r²SCAN gives the (001) surface of θ-CuGa2 (space group P4/mmm) a work function φ of 4.82 eV. r²SCAN+rVV10 predicts that the (211) facet of L12 Pt$_{3}$Sn (space group Pm$\bar{3}$m) has a work function φ of 4.99 eV. r²SCAN gives the (100) facet of CaPd$_{2}$Ag (space group I4/mmm) a work function φ of 3.69 eV. r²SCAN predicts that the (001) facet of Ta$_{2}$Sn (space group I4/mmm) has a work function φ of 4.67 eV. r²SCAN predicts that the (151) facet of Ba$_{2}$GaN (space group Cmcm) has a work function φ of 1.68 eV. r²SCAN+rVV10 gives the (0001) surface of Y3Cu2Ga (space group P-3m1) a work function φ of 3.02 eV. r²SCAN gives the (211) facet of Ta$_{4}$CoBe (space group P4/mcc) (spin polarisation off) a work function φ of 4.54 eV. r²SCAN predicts that the (211) facet of V$_{6}$GaSn (space group Pm$\bar{3}$) has a work function φ of 3.96 eV. PBEsol gives the (0001) facet of Bi$_{3}$Te$_{4}$ (space group R$\bar{3}$m) a work function φ of 4.43 eV. r²SCAN+rVV10 gives the (100) facet of ordered In$_{0.5}$Al$_{0.5}$Se (space group I4/mcm) a work function φ of 5.20 eV. r²SCAN predicts that the (102) facet of NbPdB (space group Pnma) has a work function φ of 4.81 eV. r²SCAN+rVV10 gives the (001) facet of USbAs (space group P4/nmm) a work function φ of 4.89 eV. r²SCAN predicts that the (201) facet of HfNb$_{6}$Mo$_{2}$ (space group C2/m) has a work function φ of 3.91 eV. r²SCAN predicts that the (110) surface of Pr3Sn (space group Pm-3m) has a work function φ of 2.91 eV. r²SCAN+rVV10 predicts that the (101) facet of CaMgAg (space group Pnma) has a work function φ of 3.07 eV. r²SCAN predicts that the (211) surface of OsAl (space group Pm-3m) has a work function φ of 4.99 eV. r²SCAN predicts that the (2$\bar{1}$$\bar{1}$2) facet of Ba$_{6}$Pd$_{2}$Ag (space group P$\bar{3}$1m) has a work function φ of 2.30 eV. r²SCAN gives the (211) facet of ScFeB$_{4}$ (space group Pbam) (spin polarisation off) a work function φ of 4.53 eV. r²SCAN+rVV10 gives the (001) surface of MoSi2-type Zr2Pd (space group I4/mmm) a work function φ of 4.37 eV. r²SCAN gives the (11$\bar{2}$0) facet of hexagonal Ni$_{2}$Si (spin polarisation off) a work function φ of 5.09 eV. In experiments on Ni2Si (Pnma), the work function is 4.94 eV. r²SCAN gives the (301) surface of TaNb8 (space group I4/mmm) a work function φ of 4.61 eV. r²SCAN gives the (100) surface of Bi2Os2O7 (space group Fd-3m) a work function φ of 4.39 eV. r²SCAN predicts that the (110) facet of LaTa$_{2}$O$_{6}$ (space group C2/m) has a work function φ of 3.13 eV. RPBE predicts that the (116) surface of CePt2In6Pb (space group I4/mmm) has a work function φ of 3.84 eV. r²SCAN predicts that the (31-2) surface of Sc2NbCrC3 (space group C2/m) has a work function φ of 3.60 eV. r²SCAN gives the (130) surface of ε-Cu3Sn (space group Cmcm) a work function φ of 4.52 eV. r²SCAN gives the (211) surface of Ti2TaGe2 (space group P4/mbm) a work function φ of 4.23 eV. r²SCAN predicts that the (211) surface of PuPd8 (space group I4/mmm) has a work function φ of 4.35 eV. r²SCAN+rVV10 predicts that the (102) facet of SrInBi (space group Pnma) has a work function φ of 3.60 eV. r²SCAN predicts that the (310) facet of Nb$_{4}$NiGa (space group P4/mcc) (spin polarisation off) has a work function φ of 4.10 eV. r²SCAN gives the (110) surface of TiW2Re (space group F-43m) a work function φ of 4.71 eV. r²SCAN+rVV10 gives the (0001) facet of Ag$_{3}$SnTe$_{3}$ (space group R$\bar{3}$) a work function φ of 4.69 eV.